- rutile SnO2 (space group P42/mnm), Ta on Sn's site next to Zn on Sn's site, charge 0, spin 1/2, about Cs symmetry, nucleus: Sn with 6 O at 2.01 to 2.08 Å, 4.7 Å from the atom with the most spin: r²SCAN on HSE06 geometries (remark: the isotropic part lacks core polarization) isotropic ¹¹⁹Sn hyperfine coupling constant A_iso 23.3 MHz, ¹¹⁹Sn dipolar hyperfine coupling T (A∥ = a_iso + 2T) 0.41 MHz
- monoclinic HfO2 (space group P21/c), Sn on Hf's site next to interstitial O, charge -1, spin 1/2, about C1 symmetry, nucleus: Sn with 7 O at 2.03 to 2.29 Å, part of the defect, 3.62 Å from the atom with the most spin: PBEsol on HSE06 geometries (remark: this charge is never the stable one; the isotropic part lacks core polarization) isotropic ¹¹⁹Sn hyperfine coupling constant A_iso -2.88 MHz, ¹¹⁹Sn dipolar hyperfine coupling T (A∥ = a_iso + 2T) -0.58 MHz
- ZB GaAs, Ga monovacancy next to substitutional Sn on the Ga site (VGa–SnGa), charge -1, spin 1/2, about C1 symmetry, nucleus: Sn with 4 As at 2.58 to 2.61 Å, part of the defect, 4.6 Å from the atom with the most spin: PBEsol on HSE06 geometries (remark: probably depends on the cell's size; sensitive to the k-mesh; rough, as it's sensitive to the k-mesh; the isotropic part lacks core polarization) isotropic ¹¹⁹Sn hyperfine coupling constant A_iso 0.67 MHz, ¹¹⁹Sn dipolar hyperfine coupling T (A∥ = a_iso + 2T) -1.53 MHz
- monoclinic Ga2O3, substitutional Sn on the Ga site next to substitutional C on the O site (SnGa–CO), charge 0, spin 1/2, on the Ga site with 6 O at a mean 2.00 Å and the O site with 3 Ga at a mean 1.87 Å, about Cs symmetry, nucleus: Sn with 1 C at 2.01 Å and 5 O at 2.05 to 2.18 Å, part of the defect, 2.01 Å from the atom with the most spin: HSE06 hybrid DFT (remark: this charge is never the stable one; the isotropic part lacks core polarization) isotropic ¹¹⁹Sn hyperfine coupling constant A_iso 697 MHz, ¹¹⁹Sn dipolar hyperfine coupling T (A∥ = a_iso + 2T) -21.4 MHz
- C (space group Fd-3m), substitutional Sn next to substitutional Be (SnC–BeC), charge +1, spin 1/2, about Cs symmetry, nucleus: Sn with 6 C at 1.97 to 2.28 Å and 1 Be at 2.08 Å, part of the defect, 2.0 Å from the atom with the most spin: HSE06 hybrid DFT (remark: the isotropic part lacks core polarization) isotropic ¹¹⁹Sn hyperfine coupling constant A_iso 810 MHz, ¹¹⁹Sn dipolar hyperfine coupling T (A∥ = a_iso + 2T) -80.6 MHz